DFT results

| Crystal | Case | Method | Remark | Wave number (harmonic) [1/cm] | 0→1 transition wavenumber (Morse oscillator estimate) [1/cm] | Harmonic wavenumber after deuteration (H → D) [1/cm] |
|---|---|---|---|---|---|---|
| (101) surface of α-cristobalite SiO₂ with 4.9 Q³ silanols/nm² | band of the antisymmetric N-H stretch of NH2 bonded to Hf (one mode per cell) at the reacting site after the step O-HfBr3* + NH3 → O-HfBr2(NH2)* + HBr (earlier: HfBr4 binds at O-H and loses Br as HBr), lateral cell size 1.6 nm² | r2SCAN+rVV10 | such values missed their lab check in r2SCAN+rVV10; the product may have lower forms | 3564 | 3407 | 2625 |